Calculated properties

| formula | case | theory | remark | photon energy at which the O K-edge absorption cross section first reaches 0.25 Mb [eV] | normalized first moment of the O K-edge XAS spectrum over 528–548 eV [eV] | X-ray absorption peak energy E$_{p}$ (O K edge, 1st of 3 peaks) [eV] | energy position of oxygen K-edge XANES peak 2 of 3 [eV] | O K-edge absorption peak energy (3rd of 3 peaks) [eV] |
|---|---|---|---|---|---|---|---|---|
| InGaZnO$_{4}$ (amorphous, low density, 4.75 g/cm³) | O atom (neighbours Zn at 1.86 Å (which has 3 O), Zn at 1.93 Å (4 O), In at 2.05 Å (5 O)), pristine, quenched model 1, 1 eV broadening, energies calibrated against the measured ZnO peak | r²SCAN with half a core hole | such values missed their lab check; a learned potential made the glass | 531.51 | 538.61 | 533.7 | 537.4 | 542.9 |
| a-InGaZnO (In:Ga:Zn = 1:3:2) | O atom (neighbours Ga at 1.87 Å (which has 4 O), Zn at 1.90 Å (4 O), Zn at 1.96 Å (4 O), Zn at 1.98 Å (4 O)), pristine, quenched model 1, 1 eV broadening, energies calibrated against the measured ZnO peak | r²SCAN with a full core hole | such values missed their lab check; a learned potential made the glass | 532.95 | 539.36 | 535.6 | 538.6 | 542.5 |